{"formula": "Rb2IrF6", "sg": "Fm-3m", "xc": "DFT (PBEsol)", "largest local spin magnetic moment μ_spin [μB]": 0.489}
{"formula": "SrCa5S6", "sg": "C2/m", "case": "P substituting for S (site 2 of 2), 1 in 24", "xc": "DFT (PBEsol)", "remark": "doubtful: two programs disagree under PBEsol", "largest local spin magnetic moment μ_spin [μB]": 0.505}
{"formula": "double perovskite Sc2MnNiO6", "xc": "DFT (PBEsol)", "remark": "not the ground state", "largest local spin magnetic moment μ_spin [μB]": 2.573}
{"formula": "hexagonal BaSb (barium antimonide)", "sg": "P-62m, #189", "case": "neutral vacant barium site (site 2 of 2), 36-atom supercell", "xc": "hybrid DFT (HSE06)", "largest local spin magnetic moment μ_spin [μB]": 0.226}